Computed values

Formula & Symmetry & Case & Method & Calculated VBM–CBM gap [eV] \\
\hline
orthorhombic C8O4Se2 & Pnnm & 2 GPa & revM11 & 6.95 \\
Au2CdSiS3Se & Cm & - & LDA (VWN) & 0.62 \\
TiAu6Zn & P4/mmm & - & vdW-DF-C09 & 0.00 \\
monoclinic LuNbSe4 & C2/c & -1% (001) biaxial strain & MGGAC & 0.23 \\
cubic Pb2AlNbO6 & Fm-3m & uniaxial ε_[110] = +2.4%, ε⊥ = 0 & DD-RSH-CAM & 4.46 \\
trigonal Sr6IrO & P-31m & uniaxial strain ∥ [0001]: +1.6% & HISS & 0.00 \\
C14H24Si2 & C2/m & - & M05-2X & 8.42 \\
orthorhombic Ta3W2Al6 & Cmmm & - & LAK & 0.00 \\